First-principles data

| compound | space group | functional | energy difference ΔE with respect to the P3m1 phase [meV/atom] |
|---|---|---|---|
| 6H-SiC | P6₃mc | PET-MAD-S 1.6 (machine-learned potential) | -1.74 |